First-principles data

| Compound | Symmetry | System | Functional | Remark | Result | experiment |
|---|---|---|---|---|---|---|
| CrRu5 | P-62m | - | RPA@PBEsol | doubtful: it includes the strain energy of another functional's geometry | E_f -0.01 eV atom⁻¹ | - |
| EuZnSbF | P4/nmm | - | r²SCAN | - | magnetic moment 1.74 μ_B/atom | - |
| Ca2Ga2O5 | Ima2 | +1.2% [010] uniaxial strain | HSEsol | - | lowest photon energy hν with α ≥ 10 μm⁻¹ 5.412 eV; reflectance at 589 nm 8.995 %; RI at 589 nm 1.857; imaginary part of the refractive index at 589 nm 0.000; RI at 193 nm 2.164; imaginary part of the refractive index at 193 nm 0.271 | - |
| keatite (SiO2) | - | - | HSE06 | - | calculated E_gap 7.50 eV | SiO2 (phase not stated): band gap 8.8 eV (approximate value) |